Computed values

Crystal	Space group	Functional	Remark	Result
rhombohedral samarium formate	No. 160	DFT-HSE06	4f levels left out	computed bandgap 5.95 eV
cubic La4As3H3	No. 220	r²SCAN+rVV10	-	density ρ 6.51 g/cm^3; atomisation energy per atom 4.54 eV per atom